Calculated properties

PBEsol ΔSCF on r2SCAN+rVV10 geometries gives a Cl atom (bonded to Al; one of 3 alike) of intact adsorbed AlCl3 on (101)-oriented α-cristobalite SiO2 with 4.9 × 10¹⁴ surface F atoms/cm² (coverage 0.61 per nm²) (remark: not checked against measurements) a core-level Cl 2p3/2 binding-energy shift (relative to Cl bonded to Al in gaseous AlCl3) of -1.32 eV.
RPBE ΔSCF on r2SCAN+rVV10 geometries gives a Cl atom (in Cl3W; bonded to W, and to 2 Ru of the surface) of the adsorbed product of the step WCl4* → WCl3* + Cl* (earlier: WCl5 dissociates at its bond to Cl) on bare Ru(0001) (coverage 0.99 per nm²) (remark: not checked against measurements; the product may have lower forms) a core-level Cl 2p3/2 binding-energy shift (relative to Cl bonded to H in gaseous HCl, after adding the adsorbate-free surface's work function) of -3.46 eV.